Calculated properties

We ran RPBE on a single Cu adatom at a B step (with a triangular microfacet), with Ti in every second site of its edge, of Cu(111) (remark: the same calculation in r2SCAN+rVV10 missed its lab check on barriers; the slab's magnetism may be an artefact; the added element's arrangement is assumed) and found that its Ea for hopping on the upper terrace is 0.047 eV, its step-edge diffusion barrier (hopping along the step's foot) is 0.561 eV, its activation energy for hopping down over the step edge, starting at the upper edge is 0.269 eV, its Ehrlich–Schwöbel barrier via hopping (saddle-point energy at the step minus that on the terrace) is -0.010 eV, its push-out barrier for step descent, from the upper edge is 0.002 eV and its ΔEES for the exchange mechanism, ETS(descent) − ETS(terrace) is -0.277 eV.